{"formula": "YAG (Y3Al5O12)", "sg": "Ia-3d, cubic", "case": "Br_O", "xc": "HSE06", "remark": "a lower state may be missing; a charge may not be stable; the host's gap may be too narrow; this method missed its lab check", "charge-state transition level (+/0) referenced to the VBM [eV]": 5.92, "donor ionization energy (+/0) [eV]": 0.37}